| compound | system | theory | remark | result |
|---|---|---|---|---|
| the reaction MoBr4* → MoBr3* + Br* on Si-terminated Mo3Si(110) | - | r2SCAN+rVV10//rev-vdW-DF2 | the same calculation in rev-vdW-DF2 missed its lab check; it probably has a faster way to split | activation barrier from the adsorbed reactant 0.17 eV; energy of the transition state relative to the gas-phase reactant -3.16 eV |
| the reaction AlI3* → AlI2* + I* on Al/Ni-terminated NiAl(110) precovered with 12.8 Al per nm² | 0.94 nm² cell | optB88-vdW//rev-vdW-DF2 | the same calculation in rev-vdW-DF2 missed its lab check on clean surfaces' barriers | activation barrier from the adsorbed reactant 0.28 eV; energy of the transition state relative to the gas-phase reactant -1.69 eV |
| loss of a C atom from CHNC* to the Mo(111) surface, leaving HCN* + C* | - | RPBE//rev-vdW-DF2 | - | activation barrier from the adsorbed reactant 1.06 eV |
| the reaction COH* → OH* + C* on Ru(0001) | - | optB88-vdW//rev-vdW-DF2 | the same calculation in rev-vdW-DF2 missed its lab check | activation barrier from the adsorbed reactant 1.13 eV |